Computed values

We ran r2SCAN+rVV10 on pyridine(ads) on the bare (110) facet of Ta (undissociated, 0.81 molecules/nm²) (remark: this method missed its lab check) and found that its adsorption energy (negative if bound) is -4.03 eV.

When oxygen vacancy near the a-HfO2/a-In3GaZn2O8 interface (1.4 Å into the amorphous HfO2 from interface 2, total charge +1, reaction: H in the O vacancy → the vacancy + H on a nearby anion) is calculated with r2SCAN + harmonic transition-state theory (remark: one path at one site in one model; only H's modes are counted; no tunnelling; not checked against measurements), the kinetic isotope effect on the forward rate, hydrogen over deuterium (at 125 °C) is 2.0, the kinetic isotope effect on the forward rate, hydrogen over deuterium (at 400 °C) is 1.6, the kinetic isotope effect on the reverse rate, hydrogen over deuterium (at 125 °C) is 4.9 and the kinetic isotope effect on the reverse rate, hydrogen over deuterium (at 400 °C) is 2.6.

We ran rev-vdW-DF2//r2SCAN+rVV10 on MoCl5 adsorbed on a full inhibitor layer of butylphosphonic acid (bound by BuPO3H2 + OH* → PC4H10O3* + H2O; 3.3 per nm²), less one molecule per cell, on a-HfO2 with a surface OH coverage of 6.7 per nm² (simulation cell cross-section 1.19 nm²) (remark: not checked against measurements; includes a rearrangement of the surface; one patch of a glass that a learned potential made) and found that its molecular adsorption energy (negative if bound) is -1.19 eV.

When a C atom (in C8H23HfN4; bonded to 3 H and N; C-N 1.47 Å; one of 2 alike) of the adsorbed product of the step O-Hf(NEtMe)3* + Me2NNH2 → O-Hf(NEtMe)2(NHNMe2)* + HNEtMe (earlier: Hf(NEtMe)4 binds at O-H and loses NEtMe as HNEtMe) on α-cristobalite SiO2(101) with 4.9 single silanols per nm² (coverage 0.61 per nm²) is calculated with r2SCAN+rVV10 (remark: the product may have lower forms), the shortest bond length C-H is 1.09 Å, the longest bond length C-H is 1.10 Å and the height above the adsorbate-free surface's top heavy atom is 3.5 Å.

We ran r2SCAN with spin–orbit coupling on LaAlSi2 [P-3m1] (r2SCAN structure) and found that its mean Fermi velocity is 6.91 ×10⁵ m/s.

We ran ωB97X-D3(BJ) on gaseous Mo(PMe3)2 (name: bis(trimethylphosphine)molybdenum) and found that its Mo-P distance (center to ligand) is 2.501 Å and its P-Mo-P angle is 180 degrees.

We ran transition-state theory on optB88-vdW//r2SCAN+rVV10 on the reaction Mo(PhEt)2 → C16H19Mo* + H* (by C-H scission, on the surface's metal atoms; Mo(PhEt)2 = bis(ethylbenzene)molybdenum) at a full inhibitor layer of butanethiol (bound by BuSH → C4H9S* + ½ H2; 5.6 per nm²), less one molecule per cell, on clean TiN(100) (cell footprint 1.78 nm², gas pressure set to 10 Pa) (remark: not checked against measurements; a structure isn't fully relaxed; from a constrained structure, not a true saddle; its electronic state is in doubt; the final products' energy is unknown; the reference layer relaxed to a lower form; with estimated vibrations) and found that its log10 of the net rate per site in s⁻¹, ignoring competing reactions (150 °C) is -31.4, its log10 of the net rate per site in s⁻¹, ignoring competing reactions (250 °C) is -25.7 and its log10 of the net rate per site in s⁻¹, ignoring competing reactions (350 °C) is -21.9.

When the loss of OH from Pt(OH)2 to give Pt(OH) in the gas phase is calculated with CCSD(T)//ωB97X-D3(BJ) (remark: not checked against measurements; a ground state's spin is unsure), the bond dissociation energy at 0 K is 3.45 eV.